DFT results

When the gas-phase reaction Zr(OiPr)4 → ZrH(OiPr)3 + Me2CO is calculated with ωB97M-V//PBE0-D3(BJ) (remark: not checked against measurements), the reaction enthalpy at 298 K is 212.3 kJ/mol, the Gibbs energy of reaction at 298 K and 1 bar is 165 kJ/mol, the Gibbs energy of reaction at 500 K and 1 bar is 130 kJ/mol and the Gibbs energy of reaction at 700 K and 1 bar is 95 kJ/mol.
We ran PBE0-D3(BJ) on the gas-phase reaction Ga(NEt2) → Ga(NHEt) + C2H4 (remark: not checked against measurements) and found that its reaction enthalpy at 298 K is 93.6 kJ/mol and its reaction entropy at 298 K and 1 bar is 178 J/(mol K).
When vapor-phase SiH2 insertion into a bond of Ti(CH3)Cl3 producing Ti(SiH2Cl)(CH3)Cl2 is calculated with ωB97M-V//ωB97X-D3(BJ) (remark: this method missed its lab check on transition metals' reaction enthalpies), the reaction enthalpy at 298 K is -131.8 kJ/mol, the Gibbs energy of reaction at 100 °C and 1 bar is -78.3 kJ/mol, the Gibbs energy of reaction at 200 °C and 1 bar is -62.7 kJ/mol, the Gibbs energy of reaction at 300 °C and 1 bar is -47.0 kJ/mol and the Gibbs energy of reaction at 400 °C and 1 bar is -31.2 kJ/mol.
When the gas-phase reaction CH3CH2CH2CH2CH3 → CH3CH2CH2CH2 + CH3 is calculated with ωB97M-V//PBE0-D3(BJ) (remark: not checked against measurements), the reaction enthalpy at 298 K is 374.4 kJ/mol.
When the gas-phase reaction Al(CH3CH(CH2)CH3)2(acac) → Al(CH3CH(CH2)CH3)(acac)(CH3) + CH3CHCH2 (acac: acetylacetonate) is calculated with RPBE//PBE0-D3(BJ) (remark: not checked against measurements), the reaction enthalpy at 298 K is 32.8 kJ/mol.
We ran r²SCAN-D4//PBE0-D3(BJ) on the gas-phase reaction Ru(cod)(CO)3 → Ru(CO)3 + cod (cod: 1,5-cyclooctadiene) (remark: not checked against measurements) and found that its reaction enthalpy at 298 K is 244.7 kJ/mol.
When the gas-phase reaction InMe3 + H2O → InMe2(OH) + CH4 is calculated with r²SCAN-D4//PBE0-D3(BJ) (remark: not checked against measurements), the reaction enthalpy at 298 K is -78.8 kJ/mol.
When the gas-phase reaction HCOOH → H2O + CO is calculated with CCSD(T)//PBE0-D3(BJ) (remark: not checked against measurements), the reaction enthalpy at 298 K is 20.9 kJ/mol.
When the gas-phase reaction GaH2F → GaH + HF is calculated with PBE0-D3(BJ) (remark: not checked against measurements), the reaction enthalpy at 298 K is 156.4 kJ/mol and the reaction entropy at 298 K and 1 bar is 120 J/(mol K).
We ran ωB97M-V//PBE0-D3(BJ) on the gas-phase reaction cyclo[CH(CH(CH3)2)CH2CH2CH(CH3)CH2CH2] → cyclo[C(CH3)CH2CH2CH(CH(CH3)2)CH2CH] + H2 (remark: not checked against measurements) and found that its reaction enthalpy at 298 K is 109.5 kJ/mol.
We ran RPBE//PBE0-D3(BJ) on the gas-phase reaction AlCp → Al + Cp (remark: not checked against measurements) and found that its reaction enthalpy at 298 K is 353.4 kJ/mol.
We ran PBE0-D3(BJ)//ωB97X-D3(BJ) on the formation of TiCl3 and CH3Cl from TiCl4 and CH3 via gas-phase abstraction (remark: the same calculation in ωB97M-V missed its lab check on transition metals' reaction enthalpies) and found that its reaction enthalpy at 298 K is 14.0 kJ/mol.